DFT results

We ran DFT (r2SCAN) on CHA-type SiO<sub>2</sub> and found that its density ρ is 1.51 g/cc, its formation energy with respect to competing phases is 21 meV/atom and its E<sub>coh</sub> per atom is 6.45 eV/atom. In experiments on SiO2 (amorphous, fused quartz), the density is 2200 kg/m³ (298 K). In experiments on SiO2 (α-tridymite), the cohesive energy is 6.3675 eV per atom (0 K). We ran DFT (r2SCAN) on LiCd<sub>7</sub>PdRh<sub>15</sub>O<sub>32</sub> [R3m, No. 160] and found that its density ρ is 7.27 g/cc, its formation energy with respect to competing phases is 11 meV/atom and its E<sub>coh</sub> per atom is 4.35 eV/atom. When MgSb<sub>2</sub>Se<sub>4</sub> [Fd-3m, No. 227] is calculated with r2SCAN+rVV10, the density ρ is 4.95 g/cc, the formation energy with respect to competing phases is 94 meV/atom and the E<sub>coh</sub> per atom is 3.13 eV/atom. We ran DFT (r2SCAN) on B2 MgHg and found that its density ρ is 9.09 g/cc, its formation energy with respect to competing phases is -28 meV/atom, its E<sub>coh</sub> per atom is 1.31 eV/atom and its N(E<sub>F</sub>) is 0.31 per eV per atom. When CaTm2HfS6 [R3] is calculated with DFT (r2SCAN), the density ρ is 5.25 g/cc and the formation energy with respect to competing phases is 54 meV/atom. We ran r2SCAN+rVV10 on Sc<sub>2</sub>Pd<sub>2</sub>Hg [P4mm, No. 99] and found that its density ρ is 8.98 g/cc, its formation energy with respect to competing phases is 97 meV/atom, its E<sub>coh</sub> per atom is 4.33 eV/atom and its N(E<sub>F</sub>) is 0.53 per eV per atom. We ran DFT-PBEsol on NiGeTe [P2<sub>1</sub>/c, No. 14] and found that its density ρ is 7.72 g/cc and its N(E<sub>F</sub>) is 0.30 per eV per atom. When AlPaO<sub>4</sub> [I4<sub>1</sub>/a, No. 88] is calculated with DFT (r2SCAN), the density ρ is 7.74 g/cc, the formation energy with respect to competing phases is 29 meV/atom and the E<sub>coh</sub> per atom is 7.13 eV/atom. When CeNi2Ge2 [I4/mmm] is calculated with DFT (r2SCAN), the density ρ is 8.03 g/cc, the formation energy with respect to competing phases is 18 meV/atom, the E<sub>coh</sub> per atom is 4.89 eV/atom and the N(E<sub>F</sub>) is 0.98 per eV per atom. We ran r2SCAN+rVV10 on ScMgAu2 [Fm-3m] and found that its density ρ is 10.60 g/cc, its E<sub>coh</sub> per atom is 4.18 eV/atom and its N(E<sub>F</sub>) is 0.457 per eV per atom. When Ac3Al3O9H [P1] (no spin) is calculated with DFT (r2SCAN), the density ρ is 8.47 g/cc, the E<sub>coh</sub> per atom is 6.20 eV/atom and the N(E<sub>F</sub>) is 0.095 per eV per atom. When CaTa<sub>6</sub>Ru<sub>3</sub> [P4/mmm, No. 123] (non-spin-polarized) is calculated with DFT (r2SCAN), the density ρ is 13.62 g/cc, the E<sub>coh</sub> per atom is 7.11 eV/atom and the N(E<sub>F</sub>) is 0.531 per eV per atom. We ran DFT (r2SCAN) on KTeF5 [Pnma] and found that its density ρ is 3.70 g/cc and its E<sub>coh</sub> per atom is 3.65 eV/atom. In the lab, KTeF5 (Pbcm) shows a density of 3.55 g/cm³ (pycnometry in perfluorotetralin). We ran DFT (r2SCAN) on Zr2Si2AsTe [I4/mmm] and found that its density ρ is 5.76 g/cc, its formation energy with respect to competing phases is 42 meV/atom, its E<sub>coh</sub> per atom is 5.16 eV/atom and its N(E<sub>F</sub>) is 0.28 per eV per atom. We ran DFT (r2SCAN) on orthorhombic TmNi₂P₂ [No. 62] and found that its density ρ is 7.83 g/cc, its formation energy with respect to competing phases is 15 meV/atom and its N(E<sub>F</sub>) is 0.52 per eV per atom. We ran DFT (r2SCAN) on LaPt<sub>2</sub>Si [Cmcm, No. 63] and found that its density ρ is 11.57 g/cc, its formation energy with respect to competing phases is -30 meV/atom, its E<sub>coh</sub> per atom is 6.22 eV/atom and its N(E<sub>F</sub>) is 0.57 per eV per atom. When Zr3PbH5 [P4/nmm] is calculated with DFT (r2SCAN), the density ρ is 7.18 g/cc, the formation energy with respect to competing phases is 42 meV/atom, the E<sub>coh</sub> per atom is 4.03 eV/atom and the N(E<sub>F</sub>) is 0.26 per eV per atom. We ran DFT (r2SCAN) on Ni<sub>2</sub>Si [P-62m, No. 189] (non-spin-polarized) and found that its density ρ is 7.51 g/cc, its E<sub>coh</sub> per atom is 5.18 eV/atom and its N(E<sub>F</sub>) is 0.30 per eV per atom. Experiment gives Ni2Si (orthorhombic, Pnma) a density of 7.23 g/cm³. When Ba<sub>2</sub>Sr(O<sub>2</sub>)<sub>3</sub> [Immm, No. 71] is calculated with r2SCAN+rVV10, the density ρ is 5.47 g/cc, the formation energy with respect to competing phases is 10 meV/atom and the E<sub>coh</sub> per atom is 4.77 eV/atom. We ran DFT (r2SCAN) on MgZrF<sub>6</sub> [Fm-3m, No. 225] and found that its density ρ is 3.01 g/cc, its formation energy with respect to competing phases is -2 meV/atom and its E<sub>coh</sub> per atom is 5.54 eV/atom. When KAg<sub>2</sub>SbS<sub>4</sub> [I-42m, No. 121] is calculated with DFT (r2SCAN), the density ρ is 4.13 g/cc, the formation energy with respect to competing phases is -1 meV/atom and the E<sub>coh</sub> per atom is 3.11 eV/atom. When Rb<sub>3</sub>CaH<sub>5</sub> [P4/mmm, No. 123] is calculated with DFT (r2SCAN), the density ρ is 2.44 g/cc, the formation energy with respect to competing phases is 5 meV/atom and the E<sub>coh</sub> per atom is 2.17 eV/atom. We ran DFT (r2SCAN) on Rh<sub>2</sub>In<sub>2</sub>Sn [Immm, No. 71] and found that its density ρ is 9.59 g/cc, its formation energy with respect to competing phases is 30 meV/atom, its E<sub>coh</sub> per atom is 4.21 eV/atom and its N(E<sub>F</sub>) is 0.55 per eV per atom. When Os<sub>3</sub>IrB<sub>4</sub> [Amm2, No. 38] is calculated with DFT (r2SCAN), the density ρ is 16.10 g/cc, the E<sub>coh</sub> per atom is 7.28 eV/atom and the N(E<sub>F</sub>) is 0.218 per eV per atom. When AcIr4B4 [P-1] is calculated with DFT (r2SCAN), the density ρ is 13.81 g/cc, the formation energy with respect to competing phases is -29 meV/atom, the E<sub>coh</sub> per atom is 6.92 eV/atom and the N(E<sub>F</sub>) is 0.25 per eV per atom. We ran DFT (r2SCAN) on BaCu<sub>2</sub>S<sub>2</sub> [C2/m, No. 12] and found that its density ρ is 5.35 g/cc, its formation energy with respect to competing phases is 19 meV/atom and its E<sub>coh</sub> per atom is 4.25 eV/atom. When PtGa [P2<sub>1</sub>3, No. 198] is calculated with DFT (r2SCAN), the density ρ is 14.77 g/cc, the formation energy with respect to competing phases is 32 meV/atom, the E<sub>coh</sub> per atom is 4.94 eV/atom and the N(E<sub>F</sub>) is 0.21 per eV per atom. We ran DFT (r2SCAN) on ThSe [Fm-3m] and found that its density ρ is 9.84 g/cc, its E<sub>coh</sub> per atom is 5.95 eV/atom and its N(E<sub>F</sub>) is 0.718 per eV per atom. Experiment gives it a density of 10.18 g/cm³ (NaCl type, X-ray density, X-ray diffraction). We ran DFT (r2SCAN) on K<sub>2</sub>PaF<sub>7</sub> [C2/c, No. 15] and found that its density ρ is 4.81 g/cc, its formation energy with respect to competing phases is -28 meV/atom and its E<sub>coh</sub> per atom is 5.19 eV/atom. When Rb<sub>2</sub>CaMgCl<sub>6</sub> [P-3m1, No. 164] is calculated with r2SCAN+rVV10, the density ρ is 2.62 g/cc, the formation energy with respect to competing phases is 41 meV/atom and the E<sub>coh</sub> per atom is 3.78 eV/atom. We ran DFT (r2SCAN) on Rh<sub>3</sub>InC [Pm-3m, No. 221] and found that its density ρ is 10.63 g/cc, its formation energy with respect to competing phases is 32 meV/atom, its E<sub>coh</sub> per atom is 5.47 eV/atom and its N(E<sub>F</sub>) is 0.17 per eV per atom. When Hf<sub>2</sub>O [P-3m1, No. 164] is calculated with DFT (r2SCAN), the density ρ is 13.57 g/cc, the E<sub>coh</sub> per atom is 7.10 eV/atom and the N(E<sub>F</sub>) is 0.22 per eV per atom.